Simulation summary

HSE run on N on O's site near the interface of amorphous HfO2 on amorphous InGa3Zn2O8, 0.1 Å into the amorphous InGa3Zn2O8 from interface 1, at a site bonded to 2 Hf + 1 In (remark: one site in one model) finished: net spin moment (charge state +2) = 1 μB, length of the N atom's shortest bond, to O (charge state +2) = 1.319 Å, intrinsic atomic orbital (IAO) charge of the N atom (charge state +2) = -0.32 e, largest Hirshfeld spin of one atom, on N (charge state +2) = 0.62 μB
r2SCAN molecular dynamics run on Si(110):H (1 H per top Si) after H → F exchange at 7.2 sites/nm², recoil ejection of F from the surface, F atom 0.03 Å below the topmost atom, with 1 F-Si bond to the surface, recoil along the outward surface normal, 1.25 nm² cell, 0 K (remark: this method missed its lab check on differences between elements' cohesive energies) finished: threshold recoil energy = 7.10 eV, ratio of the threshold recoil energy to the frozen-atom removal energy = 1.25
HSE06 ΔSCF on r2SCAN+rVV10 geometries run on amorphous SiO2 with 4.1 OH groups/nm², N atom (in C6H18N3Ta; bonded to 2 C and Ta; one of 3 alike) of the adsorbed product of the step O-H* + O-Ta(NMe2)4* → (O)2Ta(NMe2)3* + HNMe2 (earlier: Ta(NMe2)5 binds at O-H and loses NMe2 as HNMe2), adsorbed at a surface density of 0.69 × 10¹⁴ per cm² (remark: not checked against measurements; one small patch, and a learned potential made the glass; the surface is metastable, as it has a lower form; the product may have lower forms) finished: core-level N 1s binding-energy shift (relative to N bonded to 2 C and Ta in gaseous Ta(NMe2)5, a mean over 5 such atoms) = 0.84 eV
DD-PBE0 on HSE06 geometries run on gallium arsenide, B-vacancy pair (B_Ga–V_Ga), 0 charge state, S = 3/2, symmetry close to Cs (remark: the ground state is unsure) finished: net spin on all the As atoms = 2.55 electrons, net spin on all the B atoms = 0.02 electrons, net spin on all the Ga atoms = 0.43 electrons
r²SCAN run on extra cobalt atom in CH2-bridged organosilicate glass (SiCOH) with a CH2 bridge fraction of 0.25, Fermi energy at midgap (remark: not checked against measurements; the glass is a bond-switching model) finished: most stable charge state = 1 e
RPBE run on adsorbed Au monomer on Mo(110) stretched biaxially by 3% (remark: not checked against measurements) finished: hopping diffusion barrier in the easiest direction = 0.163 eV
RPBE at r2SCAN's lattice run on aluminum nitride, Sc-N pair (Sc_Al–N_i), charge -1, Cs symmetry, local vibrational mode: the highest of 2 finished: harmonic wavenumber = 1106 cm-1
rev-vdW-DF2 run on the reaction TaBr5* → TaBr4* + Br* on Si-terminated TaSi2(10-12) precovered with 3.9 N(CH3)2 per nm², 1.53 nm² cell (remark: the surface itself rearranges) finished: Ta-Br distance in the transition state (breaking bond) = 3.20 Å, magnitude of the transition state's imaginary frequency (rigid slab) = 54 cm-1, net Bader charge on the adsorbate in the transition state = -0.65 e, zero-point correction to the forward barrier = -0.01 eV
RPBE//rev-vdW-DF2 run on the reaction Rh(EtCp)* + O* → Rh* + cyclo[C(CH2CH3)CH(O)CHCHCH]* on Rh(100) (remark: this method puts whole depositions too far uphill) finished: reaction energy (each species adsorbed separately) = 1.04 eV
rev-vdW-DF2 on r2SCAN+rVV10 geometries run on amorphous hydrogenated silicon with 10 at.% hydrogen content (simulated as H12Si108), one NH3 molecule, at one cell's bottleneck, in a ring of 16 Si atoms, centred 0.81 Å from the nearest atom of the undisturbed glass, closest contact H to H 1.64 Å (remark: not checked against measurements; a learned potential made the glass; for the intact gas, which may also react with the glass) finished: barrier to permeation (highest point of the easiest path through the glass, relative to the free gas) = 1.05 eV, barrier to diffusion (highest point of the easiest path through the glass, relative to the lowest site) = 1.96 eV
r2SCAN+rVV10 run on CoCp(CO)2 adsorbed on 4H-SiC(0001), with one H on each top Si atom, intact molecule, surface coverage 1.02 nm^-2 (remark: not checked against measurements) finished: adsorption energy (negative if bound) = -0.41 eV
LC-ωPBE-D3(BJ)/SMD//B3LYP-D4 run on the aqueous cleavage of the Si-H bond of Si-H at a corner of a ten-atom cage cut from silicon and capped with H, as on a (111) face (a cluster model of silicon) by HF with H3O⁺, 3 further explicit waters, etchant at 1 mol/L, its parts already together, direct path with no adduct (remark: this method missed its lab check) finished: Gibbs energy barrier at 25 °C (largest rise from the reactants or any minimum reached first) = 152.0 kJ/mol, log10 of the Eyring rate per bond in s⁻¹ (25 °C, 1 mol/L of preassociated etchant) = -13.8
RPBE run on molybdenum grain-boundary diffusion along the CSL Σ5 (210)[001] symmetric tilt boundary in face-centred cubic iridium (remark: the same calculation in r2SCAN missed its lab check) finished: segregation energy from its most stable site in bulk Ir (negative if bound) = -0.08 eV
rev-vdW-DF2//r2SCAN+rVV10 run on otherwise clean InSb(110), reaction AsH3(g) + Cl* → AsH2* + HCl(g) (exchange with a surface group; the molecule's H atom bonds to the surface group's Cl atom, and the rest of the molecule stays on the surface) at a surface In atom, a neighbouring Sb bears H, 1.80 nm² cell (remark: not checked against measurements) finished: adsorption energy before reaction (negative if bound) = -0.53 eV, reaction energy (from the separated reactants to the separated products) = 0.50 eV, reaction energy (from the separated reactants to the adsorbed products, before desorption) = 0.33 eV, desorption energy of the gaseous product = 0.17 eV
optB88-vdW//rev-vdW-DF2 run on Mo(OH)Cl4* + H* → MoCl4* + H2O* on Mo/Si-terminated tetragonal MoSi2(110) (remark: the same calculation in rev-vdW-DF2 missed its lab check; the saddle is only one stage's, and another may be higher; DFT didn't follow the whole path) finished: activation barrier from the separately adsorbed reactants = 1.21 eV
HSE run on hexagonal La2O3 (P-3m1), Ge on La's site next to interstitial O, charge +2, spin 1/2, about C1 symmetry, nucleus: La with 7 O at 2.34 to 2.81 Å, 4.78 Å from the atom with the most spin (remark: the isotropic part lacks core polarization) finished: isotropic ¹³⁹La hyperfine coupling a = 6.92 MHz, axial ¹³⁹La hyperfine coupling b (A∥ = a + 2b) = 1.38 MHz
r2SCAN+rVV10 run on Cu(111) (clean surface), N atom (bonded to 2 C and Hf, and to Cu of the surface; one of 2 alike) of intact adsorbed Hf(NEtMe)4, adsorbed at a surface density of 0.67 × 10¹⁴ per cm² finished: shortest bond length N-C = 1.46 Å, longest bond length N-C = 1.47 Å, bond length N-Hf = 2.12 Å, bond length N-Cu (to the surface) = 2.26 Å, height above the adsorbate-free surface's top heavy atom = 2.5 Å
BEEF-vdW on rev-vdW-DF2 geometries run on clean RuAl(110), ordered monolayer of the phosphonic acid C10H6F17O3P (R-PO(OH)2 → RPO3H* + ½ H2, R = 1H,1H,2H,2H-perfluorodecyl), coverage 3.19 molecules nm⁻², 2 per surface cell (remark: not checked against measurements; r2SCAN+rVV10's magnetism here may be an artefact) finished: reaction energy per molecule (from the uncoated surface and the gas, negative if favourable) = -2.39 eV, work function of the uncoated surface = 4.91 eV
HSE run on wurtzite GaN (P63mc), Be on Ga's site next to a vacancy of Ga, net spin 2 μB at charge -2 and 1 μB at charge -3 (remark: the pair isn't bound at some charges) finished: mass-weighted displacement ΔQ between the charge states (-2/-3) = 1.66 amu^½ Å, largest displacement of an atom between the charge states (-2/-3) = 0.10 Å
r²SCAN run on Sc (P63/mmc), (11-20) surface, 16.7 Å slab, relaxed in the 1×1 cell, cut between atomic planes 1.67 Å apart, for the outermost Sc atom (remark: a lower, probably false magnetic state was set aside) finished: outward displacement from the bulk site = -0.06 Å, lateral displacement from the bulk site = 0.09 Å, shortest Sc-Sc distance = 3.175 Å
r2SCAN+rVV10 run on 6-atom Sb cluster on TiN(111) capped by 1 ML O occupying the N sites of the following layer, lowest-energy 2D structure, lying flat (remark: an idealized termination; the flat form isn't level) finished: shortest Sb-Sb distance within the cluster = 2.72 Å, shortest distance to a surface O atom = 2.15 Å, net Bader charge on the cluster = 1.56 e, net Hirshfeld spin moment on the cluster = 0.0 μB, adhesion energy against the free cluster frozen in this shape (positive if bound) = 2.11 eV
ωB97X-D3(BJ) run on the reactant complex of the gas-phase protolysis BBr3 + CH3SH → BBr2SCH3 + HBr, singlet finished: B-Br distance (bond that the reaction breaks) = 1.98 Å, B-Br Mayer bond order (bond that the reaction breaks) = 1.20, H-S distance (bond that the reaction breaks) = 1.35 Å, H-S Mayer bond order (bond that the reaction breaks) = 0.93, B-S distance (bond that the reaction forms) = 1.97 Å, B-S Mayer bond order (bond that the reaction forms) = 0.83
PBEsol on HSE06 geometries run on h-boron nitride (P6_3/mmc), C-vacancy pair (C_B–V_N), at the measured lattice, charge -1, spin 1/2, about C1 symmetry, nucleus: B with 2 N at 1.44 to 1.54 Å and 1 C at 1.71 Å, 1.71 Å from the atom with the most spin (remark: this charge is never the stable one) finished: isotropic ¹¹B hyperfine coupling a = -17.9 MHz, axial ¹¹B hyperfine coupling b (A∥ = a + 2b) = 2.13 MHz, quadrupole coupling eQVzz/h of ¹¹B = 3.10 MHz, net spin on the atom (in its Voronoi cell) = 0.045 electrons
LC-ωPBE-D3(BJ)/SMD//B3LYP-D4 run on oxidation of the Ge–Ge bond in the germanium cluster model Ge(OH)F2–GeH3 by peracetic acid in aqueous solution, multistep oxidation in 1 M etchant with 3 extra explicit solvent waters (remark: this method missed its lab check; B3LYP-D4 and ωB97M-V disagree, so the saddle may be misplaced; ωB97M-V's barriers for Ge and SiGe are far above those from measured etch rates) finished: Gibbs energy barrier at 25 °C (largest rise from the reactants or any minimum reached first) = 126.6 kJ/mol, log10 of the Eyring rate per bond in s⁻¹ (25 °C, 1 mol/L of etchant) = -9.4